DFT results

compound  symmetry  method  enthalpy of formation [eV atom⁻¹]
Mg5Cu2O7  C2/m  DFT-PBEsol  -2.10